{"compound": "gas-phase dissociative electron attachment e⁻ + CF2=CFCH=CH2 → CF2CFCHCH⁻ + H", "system": "parent molecule: 1,1,2-trifluoro-1,3-butadiene", "method": "PBE0-D3(BJ)//ωB97X-D3(BJ)", "remark": "not checked against measurements", "thermochemical threshold energy at 0 K [eV]": 3.38}
{"compound": "trigonal Pd2Al3", "space_group": "No. 164", "system": "Al-rich by 0.2 at.%", "method": "r²SCAN + transition-state theory with r²SCAN vibrations", "remark": "this method missed its lab check on diffusion in compounds; a lower path may exist", "Arrhenius activation energy at 300 °C of the net-transport (not tracer) diffusivity of Pd (along c) [eV]": 3.16, "log10 of the net-transport (not tracer) diffusivity of Pd in cm²/s at 100 °C (along c)": -44.2, "log10 of the net-transport (not tracer) diffusivity of Pd in cm²/s at 300 °C (along c)": -29.2, "log10 of the net-transport (not tracer) diffusivity of Pd in cm²/s at 400 °C (along c)": -25.1, "prefactor of the net-transport (not tracer) diffusivity of Pd (along c) [cm²/s]": 0.04, "activation volume of the net-transport (not tracer) diffusivity of Pd (along c) [atomic volumes]": 1.03}
{"compound": "bare Mo(110)", "system": "reaction C4H7O* + H2O → butanal + OH* at a full inhibitor layer of butanal (bound by butanal → C4H7O* + ½ H2; 5.9 per nm²), 1.54 nm² cell, gas at 10 Pa", "method": "transition-state theory on rev-vdW-DF2//r²SCAN+rVV10", "remark": "r2SCAN+rVV10 missed its lab check on layers' densities and losses; a higher saddle may lie on the way; the loss may only thin the layer; the reference surface relaxed to a lower form", "log10 of the net rate per site in s⁻¹, ignoring competing reactions (150 °C)": -5.0, "log10 of the net rate per site in s⁻¹, ignoring competing reactions (250 °C)": -3.9, "log10 of the net rate per site in s⁻¹, ignoring competing reactions (350 °C)": -3.2, "log10 of the net rate per site in s⁻¹, ignoring competing reactions (450 °C)": -2.7}
{"compound": "first transition state in the aqueous cleavage of the Ti-N bond of Ti(NH2)3-NHTi(NH2)3 (a cluster model of a nitrogen-rich nitride of Ti) by HF with H3O⁺", "system": "3 further explicit waters, etchant at 1 mol/L, its parts already together, a path on which the metal first binds the new group; at this point: Ti-F forms", "method": "B3LYP-D4/C-PCM", "Ti-N distance (bond to the leaving group) [Å]": 2.091, "magnitude of the imaginary frequency [cm-1]": 82, "Ti-F distance (forming bond) [Å]": 3.041, "angle between the forming bond and the bond to the leaving group [degrees]": 90}
{"compound": "α-cristobalite SiO2(101) surface with 4.9 single silanol groups per nm²", "system": "surface O atom (bonded to Si, and to Si of the adsorbate; 0.3 Å below the adsorbate-free surface's top heavy atom) beside the adsorbed product of the step O-SiMe3* + SiH2Cl2 → O-SiH2Cl* + SiMe3Cl (earlier: SiMe3(NMe2) binds at O-H and loses NMe2 as HNMe2), adsorbed at an areal density of 0.61/nm²", "method": "r²SCAN+rVV10", "remark": "the product may have lower forms", "bond length O-Si [Å]": 1.61, "bond length O-Si (to the adsorbate) [Å]": 1.61}
{"compound": "monoclinic IGZO (InGaZnO4)", "space_group": "No. 10", "system": "(Vac_{O} + Vac_{Zn}) complex, Ga and Zn ordered in rows, charge +1, spin 1/2, on the O site with 2 Ga and 2 Zn at a mean 1.99 Å, about C1 symmetry, nucleus: In with 6 O at 2.13 to 2.23 Å, 2.22 Å from the atom with the most spin", "method": "PBEsol on HSE06 geometries", "remark": "the isotropic part lacks core polarization", "isotropic ¹¹⁵In hyperfine coupling a [MHz]": -121, "axial ¹¹⁵In hyperfine coupling b (A∥ = a + 2b) [MHz]": 0.87}
{"compound": "a 5-atom Cu cluster on bare monoclinic ZrO2(-111)", "system": "lowest form found, unreacted with the surface", "method": "r²SCAN+rVV10", "remark": "this method missed its lab check", "binding energy per atom against isolated adatoms (positive if bound) [eV]": 1.17, "energy to detach one atom as an isolated adatom [eV]": 1.40, "energy per atom relative to the bulk metal [eV]": 1.33, "binding energy per atom against free atoms (positive if bound) [eV]": 2.80, "energy to split into adsorbed clusters of 3 and 2 atoms [eV]": 1.60}
{"compound": "rutile TiO2 with 2 Ti replaced by Y and 1 oxygen vacancy in a supercell of 24 formula units", "system": "energetically most favorable arrangement found, stress-free (P1), referred to the ideal rutile cell with a ≤ b", "method": "PBEsol on r²SCAN+rVV10 geometries", "remark": "this method missed its lab check; the rutile cell can't hold a distortion that may lower it", "optical permittivity along a": 6.43, "optical permittivity along b": 6.44, "optical permittivity along c": 7.56}